crystal & system & method & nearest-neighbour C–La distance, charge state 0 [Å] & C off-site displacement, q = 0 [Å] & nearest-neighbour C–La distance, charge state -1 [Å] & C off-site displacement, q = -1 [Å] & nearest-neighbour C–La distance, charge state -2 [Å] & C off-site displacement, q = -2 [Å] \\
\hline
hexagonal La$_{2}$O$_{3}$ & $\mathrm{C_{O}}$, Wyckoff 1a site, coordinated by 6 La and 6 O, mean neighbour distance 2.94 Å & DD-RSH-CAM & 2.79 & 0.00 & 2.73 & 0.00 & 2.67 & 0.00 \\